Calculated properties

- carborundum (SiC) [P6<sub>3</sub>mc], 4H structure, (11-22)[11-2-3] shear strain applied, other strain components free to relax: r2SCAN meta-GGA volume change (at 21% shear strain) 0.8 %, volume change (at 24.5% shear strain) 1.3 %, volume change (at 28% shear strain) 2.0 %, volume change (at 29.8% shear strain) 2.2 %, volume change (at 31.5% shear strain) 2.4 %, volume change (at 33.2% shear strain) 2.0 %
- aluminium (Al) [Fm-3m], uniaxial strain ⊥ (100), zero transverse strain: r2SCAN meta-GGA volume change (at 1.2% tensile strain) 1.2 %, volume change (at 3% tensile strain) 3.0 %, volume change (at 6% tensile strain) 6.0 %, volume change (at 9% tensile strain) 9.0 %, volume change (at 12% tensile strain) 12.0 %, volume change (at 15% tensile strain) 15.0 %
- Ga2O3 [C2/m], β-gallia-type structure, axes b < c < a, β = 104°, in compression along [010], other stresses relaxed: r2SCAN meta-GGA (remark: past the first instability in r2SCAN) volume change (at 24% compressive strain) -13.7 %, volume change (at 26% compressive strain) -15.3 %, volume change (at 28% compressive strain) -16.6 %, volume change (at 30% compressive strain) -17.6 %
- molybdenum (Mo) [Im-3m], [210] tensile deformation with full transverse and shear relaxation: r2SCAN meta-GGA volume change (at 13.4% tensile strain) 5.4 %, volume change (at 15% tensile strain) 5.7 %, volume change (at 17.5% tensile strain) 5.8 %
- elemental tantalum (Ta) [Im-3m], relaxed [111] tensile loading at a fixed hydrostatic pressure of −2 GPa, stress and strain measured from equilibrium at that pressure: r2SCAN meta-GGA (remark: the structure may change to another form before the highest stress) volume change (at 9.4% tensile strain) 2.7 %, volume change (at 10% tensile strain) 2.7 %, volume change (at 12.5% tensile strain) 3.4 %, volume change (at 15% tensile strain) 4.4 %, volume change (at 17.5% tensile strain) 5.5 %
- AlN [P63mc], wurtzite structure, in compression along [10-10], other stresses relaxed: r2SCAN meta-GGA volume change (at 12% compressive strain) -5.8 %, volume change (at 14% compressive strain) -6.8 %, volume change (at 15% compressive strain) -7.2 %, volume change (at 16% compressive strain) -7.7 %
- carbon (C) [Fd-3m], compression ∥ [110], all other σ<sub>ij</sub> = 0: r2SCAN meta-GGA volume change (at 22.8% compressive strain) -19.2 %, volume change (at 24% compressive strain) -19.0 %, volume change (at 24.5% compressive strain) -19.0 %, volume change (at 25% compressive strain) -18.1 %, volume change (at 26% compressive strain) -12.8 %
- wolfram (W) [Im-3m], uniaxial tension along [100] superimposed on a constant hydrostatic pressure of 8 GPa, other stress components relaxed, stress and strain relative to the hydrostatic state: r2SCAN meta-GGA volume change (at 1% tensile strain) 0.4 %, volume change (at 2.5% tensile strain) 1.1 %, volume change (at 5% tensile strain) 2.1 %, volume change (at 7.5% tensile strain) 3.1 %, volume change (at 10% tensile strain) 3.9 %, volume change (at 12.5% tensile strain) 4.4 %
- GaAs [F-43m], in shear on (110) along [1-10], other stresses relaxed: r2SCAN meta-GGA volume change (at 1.4% shear strain) 0.0 %, volume change (at 3.5% shear strain) 0.0 %, volume change (at 7% shear strain) -0.1 %, volume change (at 10.5% shear strain) -0.2 %, volume change (at 14% shear strain) -0.3 %, volume change (at 17.5% shear strain) -0.6 %
- titanium disilicide (TiSi<sub>2</sub>) [Fddd], C54 phase, b < a < c, uniaxial tension along [001], all other stress components relaxed: r2SCAN meta-GGA (remark: past the first instability in r2SCAN) volume change (at 25% tensile strain) 17.2 %
- silicon(IV) oxide (SiO<sub>2</sub>) [P3<sub>1</sub>21], α-quartz form, balanced biaxial tensile strain parallel to (11-20), with Poisson relaxation along the normal: r2SCAN meta-GGA volume change (at 6.5% biaxial strain) 12.3 %, volume change (at 7% biaxial strain) 12.8 %, volume change (at 8% biaxial strain) 13.8 %, volume change (at 10% biaxial strain) 15.7 %, volume change (at 12% biaxial strain) 17.5 %, volume change (at 14% biaxial strain) 19.1 %
- nickel monoaluminide (NiAl) [Pm-3m], isotropic in-plane tensile strain, (100) orientation, out-of-plane lattice spacing optimized: r2SCAN meta-GGA volume change (at 0.8% biaxial strain) 0.6 %, volume change (at 2% biaxial strain) 1.7 %, volume change (at 4% biaxial strain) 3.6 %, volume change (at 6% biaxial strain) 5.9 %
- GaN [P63mc], wurtzite structure, in shear on (11-22) along [-1-123], other stresses relaxed: r2SCAN meta-GGA volume change (at 1.4% shear strain) 0.0 %, volume change (at 3.5% shear strain) 0.0 %, volume change (at 7% shear strain) -0.1 %, volume change (at 10.5% shear strain) -0.2 %, volume change (at 14% shear strain) -0.4 %, volume change (at 17.5% shear strain) -0.7 %
- elemental ruthenium (Ru) [P6<sub>3</sub>/mmc], uniaxial strain ⊥ (11-20), zero transverse strain: r2SCAN meta-GGA (remark: past the first instability in r2SCAN) volume change (at 12% tensile strain) 12.0 %, volume change (at 15% tensile strain) 15.0 %, volume change (at 18% tensile strain) 18.0 %, volume change (at 21% tensile strain) 21.0 %, volume change (at 24% tensile strain) 24.0 %
- indium monophosphide (InP) [F-43m], isotropic in-plane tensile strain, (100) orientation, out-of-plane lattice spacing optimized: r2SCAN meta-GGA volume change (at 12% biaxial strain) 6.9 %, volume change (at 14% biaxial strain) 7.2 %, volume change (at 16% biaxial strain) 7.5 %, volume change (at 18% biaxial strain) 7.2 %, volume change (at 20% biaxial strain) 5.7 %, volume change (at 22% biaxial strain) 3.3 %
- LiTaO3 [R3c], LiNbO3-type structure, in tension along [10-10], other stresses relaxed: r2SCAN meta-GGA volume change (at 1% tensile strain) 0.6 %, volume change (at 2.5% tensile strain) 1.6 %, volume change (at 5% tensile strain) 3.3 %, volume change (at 7.5% tensile strain) 5.0 %, volume change (at 8.8% tensile strain) 6.0 %, volume change (at 9.5% tensile strain) 6.8 %
- ruthenium monoaluminide (RuAl) [Pm-3m], sheared along [11-1] on (112), cell otherwise free to relax: r2SCAN meta-GGA (remark: run without spin, though a magnetic state lies lower at the highest stress) volume change (at 1.4% shear strain) 0.0 %, volume change (at 3.5% shear strain) 0.1 %, volume change (at 7% shear strain) 0.2 %, volume change (at 10.5% shear strain) 0.5 %, volume change (at 14% shear strain) 1.0 %, volume change (at 17.5% shear strain) 1.6 %
- Rh [Fm-3m], in compression along [100], other stresses relaxed: r2SCAN meta-GGA volume change (at 0.8% compressive strain) -0.3 %, volume change (at 2% compressive strain) -0.7 %, volume change (at 4% compressive strain) -1.4 %, volume change (at 6% compressive strain) -1.8 %, volume change (at 8% compressive strain) -2.2 %, volume change (at 10% compressive strain) -2.4 %
- TiN [Fm-3m], in biaxial tension in (100), equal strains in the plane, free along its normal: r2SCAN meta-GGA (remark: past the first instability in r2SCAN) volume change (at 6% biaxial strain) 9.7 %, volume change (at 8% biaxial strain) 13.0 %, volume change (at 10% biaxial strain) 16.5 %, volume change (at 12% biaxial strain) 20.1 %, volume change (at 14% biaxial strain) 23.7 %, volume change (at 16% biaxial strain) 27.4 %
- germanium (Ge) [Fd-3m], compression ∥ [110], all other σ<sub>ij</sub> = 0: r2SCAN meta-GGA volume change (at 12% compressive strain) -7.3 %, volume change (at 14% compressive strain) -8.3 %, volume change (at 15% compressive strain) -8.5 %, volume change (at 15.5% compressive strain) -8.4 %, volume change (at 16% compressive strain) -7.8 %
- moly disulfide (MoS<sub>2</sub>) [P6<sub>3</sub>/mmc], 2H polytype, [2-1-10] uniaxial tension, all other stress components zero: r2SCAN+rVV10 (remark: the structure may change to another form before the highest stress) volume change (at 20% tensile strain) 4.6 %, volume change (at 22.5% tensile strain) 4.0 %, volume change (at 25% tensile strain) 3.4 %
- elemental iron (Fe) [Im-3m], sheared along [-1-11] on (112), cell otherwise free to relax: DFT (PBEsol) volume change (at 1.4% shear strain) 0.0 %, volume change (at 3.5% shear strain) 0.0 %, volume change (at 7% shear strain) 0.2 %, volume change (at 10.5% shear strain) 0.5 %, volume change (at 14% shear strain) 0.9 %, volume change (at 17.5% shear strain) 1.3 %
- palladium (Pd) [Fm-3m], [110] tensile deformation with full transverse and shear relaxation: r2SCAN meta-GGA (remark: a lower, probably false magnetic state was set aside; run without spin, though a magnetic state lies lower at the highest stress) volume change (at 8.1% tensile strain) 1.1 %, volume change (at 8.8% tensile strain) 1.2 %, volume change (at 9.4% tensile strain) 1.2 %, volume change (at 10% tensile strain) 1.3 %, volume change (at 10.6% tensile strain) 1.3 %, volume change (at 11.2% tensile strain) 1.4 %
- copper (Cu) [Fm-3m], uniaxial strain ⊥ (111), zero transverse strain: r2SCAN meta-GGA volume change (at 1.2% tensile strain) 1.2 %, volume change (at 3% tensile strain) 3.0 %, volume change (at 6% tensile strain) 6.0 %, volume change (at 9% tensile strain) 9.0 %, volume change (at 12% tensile strain) 12.0 %, volume change (at 15% tensile strain) 15.0 %